First-principles data

N dangling bond (backed by two Si) near the interface of Si3N4 on the polar faces of GaN, 3.3 Å deep in a-Si3N4 on Ga-face GaN (0001), interface 1 by r2SCAN meta-GGA (remark: one site in one model; shallow levels aren't counted; the defect moves or rebonds away from this site) -> thermodynamically stable charge state for EF at the GaN valence band maximum 0.00 e, favored charge state under n-type-limit conditions, EF = EC of GaN -1 e
near-interfacial nitrogen vacancy in the SiO2/GaN(1-100) system, GaN side of interface 2, depth 4.4 Å, 4 Ga first neighbours by r2SCAN meta-GGA (remark: one site in one model; shallow levels aren't counted) -> thermodynamically stable charge state for EF at the GaN valence band maximum 1 e, favored charge state under n-type-limit conditions, EF = EC of GaN 0.00 e